Computed values

the gas-phase dissociative ionization e⁻ + [LiBr]2 → LiBr⁺ + LiBr + 2 e⁻ was studied in r2SCAN-D4//ωB97X-D3(BJ) (remark: not checked against measurements), where its thermochemical onset at 0 K equals 11.05 eV.